r2SCAN+rVV10 predicts that the etch step (*N)2(*NH)SiCl + H2O(g) → (*N)2SiCl(OH)···*NH2 (H2O adding across the Si-N back bond (to *NH)) on β-Si3N4(0001) with 6.0 NH2 and 6.0 NH per nm² (1.50 nm² cell) (remark: other bonds change too; the product isn't quite the equation's) has a ZPE(product) − ZPE(separated reactants) of 0.11 eV.
r2SCAN+rVV10 predicts that the reaction GeCl2(g) → GeCl2* (addition to dangling bonds; the Ge atom bridges the two sites) at the two atoms of one dimer (bare Ge and bare Ge) on hydrogen-passivated (2×1) reconstruction of the silicon (001) surface, outside the reaction site (2.36 nm² cell) has a ZPE contribution to the overall reaction energy, from the separated reactants to the product of 0.04 eV.
r2SCAN+rVV10 predicts that the etch step (*Si)SiH2Cl → *SiH + SiHCl(g) (SiHCl leaving) on Si(111), with one H on each top Si atom (1.15 nm² cell) has a zero-point correction to the reaction energy to the separated products of -0.11 eV.
r2SCAN+rVV10 predicts that the reaction Hf-O + HCl → Hf-Cl + H-O of one molecule with one Hf-O bond in amorphous-phase HfO2 (at one 2.21 Å bond picked for a low transition state, with the attacked Hf bonded to 7 O, and the leaving O to 3 Hf at angles of 93° and 122° to the bond) (remark: a learned potential made the glass; other bonds change too; the molecule falls apart with no barrier; the attacked bond doesn't fully break; includes a lasting rearrangement of the glass) has a ΔZPE of reaction (vs. free molecule + bare glass) of 0.14 eV.
r2SCAN+rVV10 gives the etch step (*Ge)GeBr3 → *GeBr + GeBr2(g) (GeBr2 leaving; once the site has reacted with 2 Br2) on Ge(100)-(2×1), with one Br on each dimer atom (1.28 nm² cell) (remark: includes the strain of a crowded layer; may include the relief of strain in an etched pit; other bonds change too) a zero-point correction to the reaction energy (to the separated products) of -0.04 eV.
r2SCAN+rVV10 gives the reaction Zr-O + H2O → Zr-OH + H-O of one molecule with one Zr-O bond in amorphous-phase ZrO2 (at one 1.99 Å bond picked for a low transition state, with the attacked Zr bonded to 6 O, and the leaving O to 2 Zr at an angle of 119° to the bond) (remark: a learned potential made the glass; other bonds change too; the attacked bond doesn't fully break) a ΔZPE of reaction (vs. free molecule + bare glass) of 0.12 eV.
r2SCAN+rVV10 predicts that the etch step (*NH)2(*O)SiF + HF(g) + NH3(g) → (*NH)(*O)SiF2 + *NH2 + NH3(g) (HF breaking the Si-N back bond, with NH3 as the proton's relay) on a-Si2N2O (1.7 NH2 nm⁻², 3.4 OH nm⁻², 3.4 NH nm⁻²) (at the Si that starts bonded to F at 1.59, O at 1.64, N at 1.69 and N at 1.71 Å, whose 1.71 Å bond breaks, 1.18 nm² cell) (remark: its edge-sharing tetrahedra may be unusually reactive; one patch of a glass that a learned potential made; one site of one small amorphous model; the surface is metastable, as it has a lower form) has a ZPE(separated products) − ZPE(separated reactants) of 0.11 eV.
r2SCAN+rVV10 gives the reaction Si-O + NH3 → Si-NH2 + H-O of one molecule with one Si-O bond in amorphous-phase SiO2 (at one 1.63 Å bond picked as typical, with the attacked Si bonded to 4 O, and the leaving O to 2 Si at an angle of 125° to the bond) (remark: a learned potential made the glass; other bonds change too) a ΔZPE of reaction (vs. free molecule + bare glass) of 0.14 eV.